First-principles data

* (101)-oriented tetragonal PoGa2Se4 surface in I4/m, #87, 9.7-Å-thick slab: revTPSS calculated band gap 1.42 eV
* orthorhombic BaLaNO in Pmc21, #26, neutral La vacancy, simulation box of 32 atoms: hybrid DFT (HSE06) (remark: doubtful: the run may have ended in a false, metastable or unconverged electronic or spin state) calculated widest gap near the Fermi level 0.698 eV, calculated gap between filled and empty levels 0.000 eV
* Pb3SSe2 in C2/m: hybrid DFT (HSE06) calculated band gap 0.83 eV
* Na3MoCl6 in P-31c, Cr substituting for Mo, 1 in 4: MACE-MPA-0 (machine-learned potential) substitution energy -0.98 eV
* AgCu2 in P3112: DFT-PBEsol density of states within about 0.2 eV of the Fermi level 0.246 states/eV per atom
* (11-20)-oriented rhombohedral Sc2SeS surface in R3m, #160, 9.1-Å-thick slab: PET-OMat-S (machine-learned potential) surface energy 1.00 J/m²
* monoclinic La3PtCu in C2/m, #12: DFT-PBEsol density of states within about 0.2 eV of the Fermi level 0.938 states/eV per atom
* cubic VMnFeCo in F-43m, #216: PBEsol+DMFT largest lasting moment of a d shell in the paramagnet 2.090 μB, largest instantaneous moment of a d shell 2.782 μB
* monoclinic Sn4S7Te in Pm, #6: HSE06+D3(BJ) density of states within about 0.4 eV of the Fermi level 0.035 states/eV per atom
* (100)-oriented orthorhombic Sc2MnRh3 surface in Cmmm, #65, 6.5-Å-thick slab: hybrid DFT (HSE06) density of states within about 0.2 eV of the Fermi level 0.325 states/eV per atom, spin polarisation near the Fermi level -8.21 %, largest spin moment on one atom 4.532 μB
* Zr2VN2 in C2/m, (110) surface, 8.2 Å film: PBEsol+DMFT largest lasting moment of a d shell in the paramagnet 0.283 μB, largest instantaneous moment of a d shell 1.794 μB, mass enhancement of the quasiparticles 1.152
* Rh2AgZn3 in P4/mmm: SevenNet-0 (machine-learned potential) volume 14.8 Å³ per atom
* Ti2Pt2SSe7 in P3m1, Te substituting for Se (site 6 of 7), 1 in 21: MS-B86bl (remark: doubtful: it includes the strain energy of another functional's geometry) substitution energy 0.51 eV
* trigonal WVS3Se in P3m1, #156, neutral vanadium vacancy (next to 3 S and 3 Se), simulation box of 36 atoms: r2SCAN+D3(BJ) mean outward shift of the defect site's first shell of neighbours 0.487 Å, largest shift of a host atom 1.365 Å
* MnPt2Cu6 in C2/m, (100) surface, 21.0 Å film: DFT (LDA) (remark: not the ground state) work function 4.51 eV
* tolbachite (CuCl2) in C2/m, sheet, 1 layer: r2SCAN+D3(BJ) net magnetic moment 0.33 μB per atom
* MnPd4Pt in C2/m: hybrid DFT (HSE06) (remark: not the ground state) volume 15.1 Å³ per atom
* orthorhombic GeSi3 in Pmm2, #25, neutral Ge-on-Si antisite (next to 1 Ge and 3 Si), Ge-rich case, periodic cell with 32 atoms: DFT (r2SCAN) formation energy 0.04 eV
* (101)-oriented tetragonal Fe3Pt2Pd surface in P4/mmm, #123, 10.4-Å-thick slab: hybrid DFT (HSE06) work function 4.33 eV
* cubic CaZrF6 in Fm-3m, #225: OFR2 (remark: doubtful: it includes the strain energy of another functional's geometry) formation energy -3.80 eV per atom
* monoclinic Sr6LiMgIn4 in C2/m, #12: MACE-MPA-0 (machine-learned potential) formation energy -0.31 eV per atom
* (100)-oriented tetragonal SrTe3 surface in P-421m, #113, 3.9-Å-thick slab: DFT (r2SCAN) ionization potential 4.60 eV
* monoclinic MgCd2HgTe4 in Pm, #6: DD-r2SCANH calculated widest gap near the Fermi level 1.489 eV, calculated gap between filled and empty levels 1.489 eV
* tetragonal Fe2Co2Pd in I4/mmm, #139: PET-OMat-S (machine-learned potential) volume 12.2 Å³ per atom
* tetragonal CsRbCa2As2 in P4mm, #99: hybrid DFT (HSE06) lattice constant a 5.177 Å, lattice constant c 8.147 Å, density 3.409 g/cm³, mean distance to the nearest neighbour 3.200 Å, mean distance from Cs to its 14 nearest neighbours 4.066 Å
* GeS2 in I-42d, Si substituting for Ge, 1 in 16: DFT-PBEsol substitution energy -1.00 eV
* 4H(b)-TaSe2, C substituting for Se (site 2 of 2), sublattice concentration 1/24: r2SCAN+D3(BJ) substitution energy 2.91 eV
* Ga8PAs7 in Pmm2, neutral Ga vacancy (site 5 of 5), 32-atom cell, from the pure elements: DFT (r2SCAN) formation energy 4.10 eV
* rhombohedral In3Al3PAs5 in R3, #146, Hg substituting for Al (site 3 of 3), sublattice concentration 1/6: hybrid DFT (HSE06) calculated widest gap near the Fermi level 1.227 eV, calculated gap between filled and empty levels 0.000 eV
* trigonal AlGaGe2S6 in P312, #149: rev-vdW-DF2 formation energy -0.63 eV per atom
* rock-salt ScN in Fm-3m, Re substituting for Sc, 6.25% Re: rMS-RPBEl density of states within about 0.4 eV of the Fermi level 0.131 states/eV per atom, spin polarisation near the Fermi level -25.33 %, net spin moment of the cell 2 μB, largest spin moment on one atom 1.255 μB
* (101)-oriented tetragonal YNi2Zn4 surface in I4/mmm, #139, 11.7-Å-thick slab: DFT (r2SCAN) density of states within about 0.2 eV of the Fermi level 0.583 states/eV per atom